DFT results

ωB97X-D3(BJ) run on gaseous RhCp(vtms)(CO)⁻, doublet, anion of: carbonyl(cyclopentadienyl)(vinyltrimethylsilane)rhodium finished: shortest Rh–C bond length (central atom to ligand) = 1.889 angstrom, center-to-ligand d_max(Rh–C) = 2.570 angstrom, θ(C-Rh-Cp) = 131 degrees, C-Rh-vtms angle = 89 degrees, Cp-Rh-vtms angle = 139 degrees